At the DFT (LDA) level, WMn2InB4 [Pmmm] shows a density of states N(E) averaged over approximately E_F ± 0.2 eV of 0.565 states/eV per atom, a DOS spin polarization near E_F of 21.53 % and a highest spin moment of any atom of 0.695 μ_B.